Calculated properties

| compound | symmetry | system | theory | remark | result |
|---|---|---|---|---|---|
| AlAuNiZr | P-3m1 | - | EAM (force field) | - | bulk modulus K 109 GPa |
| Au$_2$ZrHfGe$_4$ | P4mm | neutral hafnium vacancy defect, supercell size: 32 atoms, reference: pure elements | vdW-DF2 | doubtful: it includes the strain energy of another functional's geometry | defect formation energy 1.3 eV |
| In$_2$CaTe$_2$S$_2$ | C2 | - | DFT-PBEsol | - | heat of formation -0.7 eV per atom |
| Pt$_3$TiSi$_6$ | P3m1 | - | DFT-HSE06 | - | computed E$_g$ 0.0 eV |